Computed values

Compound; Space group; System; Functional; Remark; Calculated E_g (direct) [eV]; experiment
anatase HfO2; I4_1/amd, #141; biaxially strained by +1% in the (001) plane, cell otherwise fixed; r2SCAN; -; 5.203; unstrained HfO2 (phase not stated): smallest direct gap = 5.9 eV
Pb2HfSnO6; Pmm2, #25; -; HSE06; -; 3.824; -
Cs2InBiBrCl5; I4mm; -2.25% uniaxial strain along [001]; PBE0@PBE; -; 2.391; -
InAlO3; R3c, #161; biaxially strained by +4.5% in the (0001) plane, cell otherwise fixed; PBE0@PBE; -; 3.888; -
vacancy-ordered double perovskite Cs2PdI6; -; under uniaxial strain of -2% in the [110] direction; HSE06; -; 0.395; -
YSc2InN4; I-4m2, #119; ε_biax = +1.5% in the (001) plane; GW (G0W0@PBE); -; 1.559; -
Ga2AlAs3; Imm2, #44; biaxially strained by +4.5% in the (001) plane, cell otherwise fixed; GLLB-SC; -; 0.628; -
HfPtS2Se2; P2/m, #10; shear strain of +3.38% between the [001] and [010] directions; HSE03; -; 1.318; -
SrO; P6_3/mmc, #194; -; GW (G0W0@PBE); -; 4.535; SrO (phase not stated): smallest direct gap = 5.79 eV (2 K, at X)
ZrPtS4; -; sheet; HSE06@PBE; -; 1.976; -
GeSSe; -; two-dimensional crystal; PBE+D3(BJ); doubtful: the gap is so narrow that the bands may be crossed or inverted; 0.711; -
Bi2InGaO6; P-6m2, #187; -; HSE06; -; 3.021; -
BAl3N4; P-43m, #215; -; HSE06; -; 4.653; -
antifluorite K2Te; -; -; HSE06; -; 2.854; -
LaYAl2O6; P4/mmm, #123; under uniaxial strain of +1.6% in the [001] direction; PBE; -; 3.079; -
FeGa3; P42/mnm; +2.4% biaxial strain in the (001) plane; LDA; -; 0.692; -
HfZrN2Br2; -; two-dimensional crystal, in-plane uniaxial ε = +6%, ⊥ shortest lattice translation, other dimensions kept constant; r2SCAN; -; 2.410; -
Sr2AlTaO6; P4/mmm, #123; under uniaxial strain of -0.5% in the [100] direction; HSE06@PBE; -; 3.589; -
3R-MoS2; R3m, #160; under uniaxial strain of +2% in the [0001] direction, other dimensions fixed; GFN1-xTB (tight binding); doubtful: it relaxed to a cell whose proportions differ from the given one's by over 8%; 1.385; -
Ga3Al3NAs5; Pmm2; +1.6% biaxial strain in the (001) plane; PBE; -; 0.613; -
Sn2Ge3SiN8; Pm, #6; ε_biax = -1% in the (001) plane; PBE0@PBE; -; 3.211; -
Sn3GeO8; Immm; +1.5% uniaxial strain along [010], other dimensions held; PBE+D3(BJ); -; 0.508; -
Sn7GeO8; Cm, #8; -; HSE06@PBE; -; 2.411; -
Zn3SeTe2; I-4m2, #119; under uniaxial strain of +1.2% in the [001] direction; LDA; -; 0.867; -